Calculated properties

Ni segregant at the O-terminated Rh(111)/SiO2(0001) coincidence interface (SiO2 as α-quartz), 1 solute per 0.81 nm², 13:4 surface unit cell match, twist angle 13.9°, SiO2 strain -1.5% and -1.5%
functional: DFT (PBEsol)
remark: the same calculation in r2SCAN missed its lab check; an idealized interface, with no sites tried inside the SiO2; the fracture surfaces are metastable; the bare oxygen-rich face may have a lower form
change in Griffith work of interfacial separation per solute atom (Rice-Wang, negative if embrittling), solute on the rhodium fracture surface: -0.58 eV

S substituting for Si at the coincidence interface of Si-terminated CoSi2(111) with Ti(0001), one solute atom per 0.86 nm², matched at 7:12 surface cells, rotated by 10.9°, Ti strained by -2.2% and -2.2%
functional: RPBE
remark: the same calculation in r2SCAN missed its lab check; an idealized interface, with no sites tried inside the Ti; the partner has distorted; the fracture surfaces are metastable; the interface was relaxed in a higher electronic state; the conductor would break within itself first
change in Griffith work of interfacial separation per solute atom (Rice-Wang, negative if embrittling), solute on the titanium fracture surface: -1.52 eV

Ni at the coincidence interface of Cu(111) with Si-terminated 3C-SiC(111), one solute atom per 0.72 nm², matched at 13:9 surface cells, rotated by 13.9°, SiC strained by -1.4% and -1.4%
functional: DFT (r2SCAN)
remark: this method missed its lab check; an idealized interface, with no sites tried inside the SiC; the conductor would break within itself first
change in Griffith work of interfacial separation per solute atom (Rice-Wang, negative if embrittling), solute on the copper fracture surface: 0.21 eV
change in ideal work of separation per area, solute remaining on the Cu surface: 0.05 J/m2

Mn impurity at the Sigma 11 (113) symmetric tilt boundary about [1-10] in fcc Rh, 0.84 nm² per solute atom
functional: DFT (r2SCAN)
remark: only its sign was checked against measurements
Rice-Wang strengthening energy per solute atom (positive = strengthening, negative = embrittling), solute in its most stable site on either fracture surface: -0.28 eV
change in work of separation per unit area (solute at its most stable site on either fracture surface): -0.05 J/m2

carbon segregated at the Mo(001)∥TiN(001) coincidence interface, 1 solute per 0.79 nm², 8:9 surface unit cell match, twist angle 45°, TiN strain -0.7% and -0.7%
functional: DFT (r2SCAN)
remark: this method missed its lab check; an idealized interface, with no sites tried inside the TiN
change in ideal work of separation per segregant atom, Rice-Wang thermodynamic model, segregant on the TiN fracture surface (negative if embrittling): 2.89 eV
change in work of separation per unit area, solute on the TiN fracture surface: 0.58 J/m2

interstitial N at the metastable form of the coincidence interface of Al-terminated θ-CuAl2(001) with Ta-terminated WC-type TaN(0001), 1 solute per 1.08 nm², 3:15 surface unit cell match, twist angle 15°, TaN strain 0.1% and -3.7%
functional: RPBE
remark: the same calculation in r2SCAN missed its lab check; an idealized interface, with no sites tried inside the TaN; the clean interface may be only metastable; the conductor would break within itself first; the fracture surfaces are metastable
change in ideal work of separation per segregant atom, Rice-Wang thermodynamic model, segregant on the TaN fracture surface (negative if embrittling): -1.00 eV

Si at the Σ17 (410)[001] symmetric tilt grain boundary in fcc Cu, one solute atom per 0.79 nm²
functional: RPBE
remark: only its sign in r2SCAN was checked against measurements
Rice-Wang strengthening energy per solute atom (positive = strengthening, negative = embrittling), solute in its most stable site on either fracture surface: 0.01 eV

germanium solute at the Σ5 (310)[001] coincidence-site-lattice symmetric tilt boundary in bcc molybdenum, 0.78 nm² per solute atom
functional: DFT (PBEsol)
remark: only its sign in r2SCAN was checked against measurements
Rice-Wang embrittlement energy per solute atom, signed negative for embrittlers and positive for cohesion enhancers, solute not redistributed after cleavage: -1.50 eV